Calculated properties

Calculations on MgZnSeS (space group P1, #1) (+2.4% biaxial strain in the (001) plane, other dimensions held) with PBEsol (remark: without LO-TO splitting) yield a highest zone-center phonon frequency of 327 cm-1.
Calculations on Sr<sub>2</sub>HfO<sub>4</sub> (space group Pbam, #55) (-1.5% biaxial strain in the (001) plane) with HSE06 (remark: without LO-TO splitting) yield a highest zone-center phonon frequency of 663 cm-1.
Calculations on ZnSiO3 (space group Ibam) with PBEsol (remark: without LO-TO splitting) yield a highest zone-center phonon frequency of 1100 cm-1.
With PBEsol, we obtain for Ca2Ta2O7 (space group Fd-3m) (at 7.5 GPa) (remark: without LO-TO splitting) a highest zone-center phonon frequency of 938 cm-1.
With HSE06, we obtain for Y<sub>3</sub>PtNi<sub>2</sub> (space group P4/mmm, #123) (remark: without LO-TO splitting) a highest zone-center phonon frequency of 179 cm-1.
Calculations on WRuSiGe3 (space group Cm) with PBEsol (remark: without LO-TO splitting) yield a highest zone-center phonon frequency of 336 cm-1.
With HSE06, we obtain for SrAuIn<sub>2</sub>Ge (space group I4mm, #107) (remark: without LO-TO splitting) a highest zone-center phonon frequency of 210 cm-1.
Calculations on AgZn<sub>2</sub>Al (space group I-4m2, #119) with PET-OMat-S (machine-learned potential) (remark: without LO-TO splitting) yield a highest zone-center phonon frequency of 227 cm-1.
Calculations on Hf<sub>2</sub>Nb<sub>2</sub>C<sub>3</sub>N (space group Pmmm, #47) with r2SCAN (remark: without LO-TO splitting) yield a highest zone-center phonon frequency of 706 cm-1.
With PET-MAD-S 1.6 (machine-learned potential), we obtain for Ti3NbAl2 (space group P-3m1) (remark: without LO-TO splitting) a highest zone-center phonon frequency of 362 cm-1.
Calculations on wurtzite BeO (+6.75% shear strain between [1-100] and [11-20]) with r2SCAN+D3(BJ)-ATM (remark: without LO-TO splitting) yield a highest zone-center phonon frequency of 903 cm-1. Measurements on unstrained BeO (bromellite, P63mc) find a highest zone-centre phonon of 1097 cm⁻¹ (Raman).
Calculations on Ga<sub>3</sub>BP<sub>3</sub>Sb (space group Amm2, #38) (on the lattice of Al3BP3Sb) with PBEsol (remark: without LO-TO splitting) yield a highest zone-center phonon frequency of 602 cm-1.
With r2SCAN, we obtain for SiGeO4 (space group P2/c) (remark: without LO-TO splitting) a highest zone-center phonon frequency of 879 cm-1.
Calculations on cristobalite-like BPO<sub>4</sub> (at 12 GPa) with PBEsol (remark: without LO-TO splitting) yield a highest zone-center phonon frequency of 1081 cm-1.
With r2SCAN, we obtain for Ge<sub>4</sub>Si (space group C2/m, #12) (remark: without LO-TO splitting) a highest zone-center phonon frequency of 397 cm-1.
Calculations on SrCa<sub>2</sub>As<sub>2</sub> (space group P-3m1, #164) (+2.4% biaxial strain in the (0001) plane, other dimensions held) with r2SCAN (remark: without LO-TO splitting) yield a highest zone-center phonon frequency of 201 cm-1.
Calculations on NbWSe<sub>2</sub>Te<sub>2</sub> (space group P-6m2, #187) with optB88-vdW (remark: without LO-TO splitting) yield a highest zone-center phonon frequency of 272 cm-1.
Calculations on BeCd2ZnTe4 (space group R3m) (+3% biaxial strain in the (0001) plane, other dimensions held) with r2SCAN (remark: without LO-TO splitting) yield a highest zone-center phonon frequency of 448 cm-1.
With r2SCAN, we obtain for Sn<sub>3</sub>Ge<sub>2</sub>Si (space group P3m1, #156) (remark: without LO-TO splitting) a highest zone-center phonon frequency of 339 cm-1.
Calculations on Cd<sub>3</sub>Be<sub>2</sub>SSe<sub>4</sub> (space group R3m, #160) with r2SCAN (remark: without LO-TO splitting) yield a highest zone-center phonon frequency of 550 cm-1.
Calculations on Ba2Sr2As2O (space group I4/mmm) with MACE-MPA-0 (machine-learned potential) (remark: without LO-TO splitting) yield a highest zone-center phonon frequency of 279 cm-1.
Calculations on ReRh<sub>2</sub> (space group Cmcm, #63) (+2% biaxial strain in the (010) plane) with SevenNet-0 (machine-learned potential) (remark: without LO-TO splitting) yield a highest zone-center phonon frequency of 202 cm-1.
With optB88-vdW, we obtain for SnTiSe<sub>2</sub>Te<sub>2</sub> (space group P2/m, #10) (remark: without LO-TO splitting) a highest zone-center phonon frequency of 240 cm-1.
Calculations on Pd<sub>2</sub>Ni (space group I4/mmm, #139) with r2SCAN (remark: without LO-TO splitting) yield a highest zone-center phonon frequency of 237 cm-1.